Compound	System	Theory	Remark	Result
bare monoclinic ZrO2(-111)	surface Zr atom (bonded to 6 O, and to N of the adsorbate; 1.3 Å below the adsorbate-free surface's top heavy atom) beside intact adsorbed SiH2(NEt2)2, coverage 0.75 per nm²	HSE06 ΔSCF on r2SCAN+rVV10 geometries	its lab check passed, but had no case like this; less sure for a transition metal in a compound	ΔE_B(Zr 3d5/2) relative to the substrate line 0.20 eV
bare NiSi(010), in the setting Pnma, whose b is the shortest axis	Zr atom (bonded to 4 N, and to Ni and Si of the surface) of intact adsorbed Zr(NEtMe)4, coverage 0.44 per nm²	RPBE ΔSCF on r2SCAN+rVV10 geometries	not checked against measurements; the thin slab distorts; the surface is metastable, as it has a lower form; partly dissociated, with a bond stretched by over 18%; less sure for a transition metal in a compound	core-level Zr 3d5/2 binding-energy shift (relative to Zr bonded to 4 N in gaseous Zr(NEtMe)4, after adding the adsorbate-free surface's work function) 0.09 eV
NH/TiN(111) (1 ML, bulk-continuation N sites)	Zr atom (bonded to 4 Cl, and to 3 N of the surface) of intact adsorbed ZrCl4, coverage = 1.08/nm2	r2SCAN ΔSCF on r2SCAN+rVV10 geometries	not checked against measurements; an idealized termination; less sure for a transition metal in a compound	E_B(Zr 3d5/2) + Φ(adsorbate-free surface) − E_B(Zr 3d5/2 of Zr bonded to 4 Cl in gas-phase ZrCl4) -5.40 eV; Zr 3d5/2 binding-energy shift excluding final-state relaxation, with the pre-adsorption surface work function added (reference: Zr bonded to 4 Cl in gas-phase ZrCl4) -2.83 eV; final-state (FS) term of the Zr 3d5/2 CLS (ref. Zr bound to 4 Cl in ZrCl4 gas, adsorbate-free surface WF added) -2.57 eV
silanol-terminated SiO2 (α-cristobalite, (101) face) with 4.9 single ≡Si–OH sites per nm²	Zr atom (in C12H29O4Zr; bonded to 4 O, and to 2 O of the surface) of reacted Zr(OiPr)4 (turned into C12H29O4Zr (with H from the slab, on O)), coverage = 0.61/nm2	r2SCAN ΔSCF on r2SCAN+rVV10 geometries	not checked against measurements; other products may be lower; less sure for a transition metal in a compound	core-level Zr 3d5/2 binding-energy shift (relative to Zr bonded to 4 O in gaseous Zr(OiPr)4) 0.07 eV; initial-state part of the Zr 3d5/2 shift (relative to Zr bonded to 4 O in gaseous Zr(OiPr)4) 0.71 eV; final-state (screening) part of the Zr 3d5/2 shift (relative to Zr bonded to 4 O in gaseous Zr(OiPr)4) -0.64 eV
clean (10-10) surface of GaN	Zr atom (bonded to 4 Cl, and to 2 N of the surface) of intact adsorbed ZrCl4, coverage = 1.01/nm2	PBEsol ΔSCF on r2SCAN+rVV10 geometries	not checked against measurements; less sure, as electrons probably drifted into a level that the hole pulls down; less sure for a transition metal in a compound	Zr 3d5/2 core-level shift with respect to Zr bound to 4 Cl atoms in gaseous ZrCl4 -2.16 eV
a-HfO2 with F coverage of 6.7 nm⁻²	Zr atom (bonded to 4 Cl, and to 2 F of the surface) of intact adsorbed ZrCl4, coverage = 0.84/nm2	HSE06 ΔSCF on r2SCAN+rVV10 geometries	not checked against measurements; one small patch, and a learned potential made the glass; the surface is metastable, as it has a lower form; a bond of the surface opens; less sure for a transition metal in a compound	Zr 3d5/2 core-level shift with respect to Zr bound to 4 Cl atoms in gaseous ZrCl4 -0.36 eV